DFT results

[DFT (r2SCAN)] α-Ga2O3 (R-3c) with 1.04 at.% of the O sublattice occupied by Cl (6.5×10^20 cm^-3), neutral dopants in a periodic supercell, undoped r2SCAN lattice parameters, without SOC (remark: not checked against measurements): VBM shift upon doping, with host-core alignment = -0.012 eV, remaining spectral weight at the top of the valence band = 98 %, projection of the VBM state onto Cl = 0.8 %, doping-induced conduction band edge shift (aligned at the host cores) = 0.002 eV, retained spectral weight at the conduction band minimum (CBM) = 99 %, Cl-projected weight of the conduction-band edge = 0.5 %
[LAK on r²SCAN geometries] Si (Fd-3m) doped with 0.781 at.% substitutional Pb (3.9×10²⁰ cm⁻³), neutral dopants in a periodic supercell, undoped r2SCAN lattice parameters, without SOC (remark: not checked against measurements): VBM shift upon doping, with host-core alignment = 0.049 eV, remaining spectral weight at the top of the valence band = 94 %, projection of the VBM state onto Pb = 4.0 %, doping-induced conduction band edge shift (aligned at the host cores) = -0.003 eV, retained spectral weight at the conduction band minimum (CBM) = 98 %, Pb-projected weight of the conduction-band edge = 1.2 %
[LAK on r²SCAN geometries] SiGe (F-43m) with Se on 6.25% of the Si sites (1.5×10²¹ cm⁻³), ordered alloy, periodic array of neutral dopants, at the undoped r2SCAN lattice, site symmetry -43m, no spin-orbit coupling (remark: not checked against measurements; its carriers are neither clearly free nor bound): VBM shift upon doping, with host-core alignment = -0.184 eV, remaining spectral weight at the top of the valence band = 94 %, projection of the VBM state onto Se = 3.8 %
[HSE06 on r²SCAN geometries] heavily Zn-doped Si3Ge (P-4m2) with 6.25% substitution on the Ge sublattice (7.5×10²⁰ cm⁻³), neutral dopants arranged periodically in an ordered alloy, fixed undoped r2SCAN cell, without spin-orbit interaction (remark: not checked against measurements): VBM shift upon doping, with host-core alignment = 0.327 eV, remaining spectral weight at the top of the valence band = 83 %, projection of the VBM state onto Zn = 6.8 %, doping-induced conduction band edge shift (aligned at the host cores) = 0.100 eV, retained spectral weight at the conduction band minimum (CBM) = 96 %, Zn-projected weight of the conduction-band edge = 1.7 %
[DFT (r2SCAN)] bulk GaSb (F-43m) in which 3.12% of the antimony sites are occupied by sulfur (impurity density 5.5×10²⁰ cm⁻³), ordered neutral dopants, r2SCAN+rVV10 lattice parameters of the pristine host, spin-orbit coupling neglected (remark: not checked against measurements): VBM shift upon doping, with host-core alignment = -0.083 eV, remaining spectral weight at the top of the valence band = 95 %, projection of the VBM state onto S = 1.1 %, doping-induced conduction band edge shift (aligned at the host cores) = -0.171 eV, retained spectral weight at the conduction band minimum (CBM) = 94 %, S-projected weight of the conduction-band edge = 2.5 %
[TASK on r²SCAN+rVV10 geometries] hexagonal MoSe2 (2H, P63/mmc) with 6.25% O occupancy of the Se site (2.0×10²¹ O atoms/cm³), neutral dopants periodically arranged in the layered bulk, cell fixed to the undoped r2SCAN+rVV10 one, spin-orbit interaction omitted (remark: not checked against measurements): VBM shift upon doping, with host-core alignment = 0.175 eV, remaining spectral weight at the top of the valence band = 81 %, projection of the VBM state onto O = 8.5 %, doping-induced conduction band edge shift (aligned at the host cores) = 0.102 eV, retained spectral weight at the conduction band minimum (CBM) = 86 %, O-projected weight of the conduction-band edge = 1.1 %
[HSE06 on r²SCAN geometries] heavily sulfur-doped AlAs (F-43m, 1.4×10²¹ dopant atoms/cm³ on 6.25% of the arsenic sites), neutral dopants in a periodic supercell, undoped r2SCAN lattice parameters, without SOC (remark: not checked against measurements): VBM shift upon doping, with host-core alignment = -0.110 eV, remaining spectral weight at the top of the valence band = 94 %, projection of the VBM state onto S = 1.6 %, doping-induced conduction band edge shift (aligned at the host cores) = -0.110 eV, retained spectral weight at the conduction band minimum (CBM) = 97 %, S-projected weight of the conduction-band edge = 4.8 %
[LAK on r²SCAN geometries] InAlP2(P-4m2):Se_P 3.12%, 6.8×10²⁰ cm⁻³, neutral dopants arranged periodically in an ordered alloy, fixed undoped r2SCAN cell, without spin-orbit interaction (remark: not checked against measurements): VBM shift upon doping, with host-core alignment = -0.055 eV, remaining spectral weight at the top of the valence band = 99 %, projection of the VBM state onto Se = 1.4 %, doping-induced conduction band edge shift (aligned at the host cores) = -0.049 eV, retained spectral weight at the conduction band minimum (CBM) = 95 %, Se-projected weight of the conduction-band edge = 2.2 %